First-principles data

compound & case & functional & remark & result \\
\hline
gaseous BiF5 & name: bismuth pentafluoride & CCSD(T)//ωB97X-D3(BJ) & not checked against measurements & vertical ionization energy 15.25 eV; adiabatic ionization energy 13.57 eV; vertical electron affinity 3.34 eV; adiabatic electron affinity 4.24 eV; anion vertical detachment energy 4.99 eV \\
gaseous SbH2Ph & name: dihydrido(phenyl)antimony & PBE0-D3(BJ)//ωB97X-D3(BJ) & not checked against measurements & vertical ionization energy 8.89 eV; adiabatic ionization energy 8.21 eV \\
gaseous InClBr2 & name: dibromochloroindium & PBE0-D3(BJ)//ωB97X-D3(BJ) & not checked against measurements & vertical ionization energy 10.62 eV; adiabatic ionization energy 10.16 eV; vertical electron affinity 1.28 eV; adiabatic electron affinity 2.45 eV; anion vertical detachment energy 3.36 eV \\
gaseous SnCl2(OEt) & name: dichloro(ethoxo)tin & PBE0-D3(BJ)//ωB97X-D3(BJ) & not checked against measurements & vertical ionization energy 9.01 eV; vertical electron affinity 2.82 eV; adiabatic electron affinity 3.68 eV; anion vertical detachment energy 4.24 eV \\
gaseous SiH & name: silylidyne radical & B2GP-PLYP-D3(BJ)//ωB97X-D3(BJ) & not checked against measurements & vertical ionization energy 7.86 eV; vertical electron affinity 1.13 eV; anion vertical detachment energy 1.14 eV \\
gaseous AlMe2(CH2SiMe3) & name: dimethyl(trimethylsilylmethyl)aluminium & ωB97M-V//ωB97X-D3(BJ) & - & vertical ionization energy 9.06 eV; adiabatic ionization energy 8.21 eV \\
gaseous MoO2Cl(OMe) & name: chloro(methoxo)dioxomolybdenum & ωB97M-V//ωB97X-D3(BJ) & not checked against measurements & vertical ionization energy 11.46 eV; adiabatic ionization energy 10.75 eV; vertical electron affinity 1.11 eV; adiabatic electron affinity 2.07 eV; anion vertical detachment energy 2.85 eV \\
gaseous InH2(OMe) & name: dihydrido(methoxo)indium & PBE0-D3(BJ)//ωB97X-D3(BJ) & not checked against measurements & vertical ionization energy 9.46 eV; adiabatic ionization energy 8.60 eV; vertical electron affinity 0.18 eV; adiabatic electron affinity 0.72 eV; anion vertical detachment energy 1.52 eV \\
gaseous Mn(allyl) & name: (allyl)manganese & CCSD(T)//ωB97X-D3(BJ) & not checked against measurements & vertical ionization energy 7.07 eV; adiabatic ionization energy 6.78 eV; vertical electron affinity 0.69 eV; adiabatic electron affinity 0.73 eV; anion vertical detachment energy 1.21 eV \\
gaseous Ni(C2H4) & name: (ethylene)nickel & r2SCAN-D4//ωB97X-D3(BJ) & not checked against measurements & vertical ionization energy 7.04 eV; adiabatic ionization energy 7.04 eV; vertical electron affinity 0.39 eV \\
gaseous SiH(OEt)2 & name: diethoxohydridosilicon & B2GP-PLYP-D3(BJ)//ωB97X-D3(BJ) & not checked against measurements & vertical ionization energy 7.47 eV; adiabatic ionization energy 6.08 eV; vertical electron affinity 0.31 eV; adiabatic electron affinity 1.19 eV; anion vertical detachment energy 1.95 eV \\
gaseous Sn(tBu)(NMe2)3 & name: (tert-butyl)tris(dimethylamido)tin & B2GP-PLYP-D3(BJ)//ωB97X-D3(BJ) & not checked against measurements & vertical ionization energy 7.22 eV; adiabatic ionization energy 6.86 eV; adiabatic electron affinity 0.08 eV; anion vertical detachment energy 1.15 eV \\
gaseous BMe(OH) & name: hydroxo(methyl)boron & r2SCAN-D4//ωB97X-D3(BJ) & not checked against measurements & vertical ionization energy 7.82 eV; adiabatic ionization energy 6.30 eV; adiabatic electron affinity -0.05 eV; anion vertical detachment energy 0.18 eV \\
gaseous Se(CF3)Cl & name: chloro(trifluoromethyl)selenium & CCSD(T)//ωB97X-D3(BJ) & not checked against measurements & vertical ionization energy 9.91 eV; adiabatic ionization energy 9.70 eV; vertical electron affinity 0.60 eV; adiabatic electron affinity 2.02 eV; anion vertical detachment energy 3.28 eV \\
gaseous HfOCl & name: chlorooxohafnium & B2GP-PLYP-D3(BJ)//ωB97X-D3(BJ) & not checked against measurements & vertical ionization energy 7.74 eV; adiabatic ionization energy 7.66 eV; vertical electron affinity 1.83 eV; adiabatic electron affinity 1.90 eV; anion vertical detachment energy 1.98 eV \\
gaseous GeClBr & name: bromochlorogermylene & CCSD(T)//ωB97X-D3(BJ) & - & vertical ionization energy 10.20 eV \\
gaseous SiF(NH2)3 & name: triaminofluorosilane & B2GP-PLYP-D3(BJ)//ωB97X-D3(BJ) & not checked against measurements & vertical ionization energy 9.50 eV; adiabatic ionization energy 8.99 eV \\
gaseous YH & name: yttrium monohydride & ωB97M-V//ωB97X-D3(BJ) & not checked against measurements & vertical ionization energy 6.36 eV; adiabatic ionization energy 6.35 eV; vertical electron affinity 0.05 eV; adiabatic electron affinity 0.20 eV; anion vertical detachment energy 0.24 eV \\
gaseous BCl2(NEt2) & name: dichloro(diethylamino)borane & ωB97M-V//ωB97X-D3(BJ) & - & vertical ionization energy 9.31 eV \\
gaseous GaMe2(OAc) & name: (acetato)dimethylgallium & ωB97M-V//ωB97X-D3(BJ) & not checked against measurements & vertical ionization energy 9.94 eV; adiabatic ionization energy 8.98 eV \\
gaseous RhCp(PF3) & name: (cyclopentadienyl)(trifluorophosphine)rhodium & B2GP-PLYP-D3(BJ)//ωB97X-D3(BJ) & not checked against measurements; a ground state's spin is unsure & vertical ionization energy 7.18 eV; adiabatic ionization energy 6.90 eV; vertical electron affinity 1.41 eV; adiabatic electron affinity 1.82 eV \\
gaseous Ru(EtCp)Me & name: (ethylcyclopentadienyl)(methyl)ruthenium & r2SCAN-D4//ωB97X-D3(BJ) & not checked against measurements & vertical ionization energy 6.91 eV; adiabatic ionization energy 6.57 eV; vertical electron affinity 0.26 eV \\
gaseous MoH6 & name: molybdenum hexahydride & CCSD(T)//ωB97X-D3(BJ) & not checked against measurements & vertical ionization energy 10.70 eV; adiabatic ionization energy (the cation is rearranged) 7.67 eV; vertical electron affinity 0.79 eV; adiabatic electron affinity 1.48 eV; anion vertical detachment energy 2.57 eV \\
gaseous GaMe(NCO) & name: (isocyanato)(methyl)gallium & CCSD(T)//ωB97X-D3(BJ) & not checked against measurements & vertical ionization energy 7.99 eV; adiabatic ionization energy 6.95 eV; vertical electron affinity 1.53 eV; adiabatic electron affinity 2.03 eV; anion vertical detachment energy 2.44 eV \\